H4Na2Pt (No. 139) by PBEsol, with HSE06's band energies -> momentum relaxation time τ_m for holes 2 fs, μ_p along the axis of maximum hole mobility, from full matrix elements 2 cm2/V·s, density of states effective mass m*_d of holes from HSE06 bands 8.14 m0, hole mobility μ_h along the tetragonal, trigonal or hexagonal c axis 2 cm2/V·s, abs(S) at n_h = 10¹⁸ cm⁻³ (same model) 710 μV/K, p-type weighted mobility μ_p(m_d*/m_0)^(3/2) 30 cm2/V·s
B2SSe3W (No. 156) by PBEsol, with HSE06's band energies -> momentum relaxation time τ_m for holes 110 fs, μ_p along the axis of maximum hole mobility, from full matrix elements 310 cm2/V·s, density of states effective mass m*_d of holes from HSE06 bands 0.67 m0, hole mobility μ_h along the tetragonal, trigonal or hexagonal c axis 280 cm2/V·s, abs(S) at n_h = 10¹⁸ cm⁻³ (same model) 400 μV/K, p-type weighted mobility μ_p(m_d*/m_0)^(3/2) 160 cm2/V·s